Computed values

Y₃BiO₇ (Cmcm); r2SCAN; root-mean-square displacement of yttrium atoms along a at 298 K 0.075 Å; square root of the b-axis mean-square displacement of Y at 298 K 0.069 Å; Y c-axis RMS displacement at 298 K 0.069 Å; root-mean-square displacement of bismuth atoms along a at 298 K 0.056 Å; square root of the b-axis mean-square displacement of Bi at 298 K 0.053 Å; Bi c-axis RMS displacement at 298 K 0.053 Å
rocksalt BaTe, mobile holes (h⁺); HSE06 + SOC; Seebeck coefficient (1e+18 cm⁻³ doping, 300 K) 475 uV/K; Seebeck coefficient (1e+19 cm⁻³ doping, 300 K) 280 uV/K; Seebeck coefficient (1e+20 cm⁻³ doping, 300 K) 113 uV/K; Seebeck coefficient (1e+21 cm⁻³ doping, 300 K) 40 uV/K
HgBeTe2 (I-42d); r2SCAN and r2SCAN+rVV10 (remark: signs depend on the cell's orientation); electro-optic coefficient r63 -9.39 pm/V; electro-optic coefficient r41 -6.14 pm/V
Ba₃Y₂O₆ (I4/mmm), n-type carriers; HSE06 + SOC; peak τ-scaled power factor σS²/τ at 300 K 5.6 ×10¹⁰ W/(m K² s); peak τ-scaled power factor σS²/τ at 600 K 11 ×10¹⁰ W/(m K² s); peak τ-scaled power factor σS²/τ at 900 K 17 ×10¹⁰ W/(m K² s)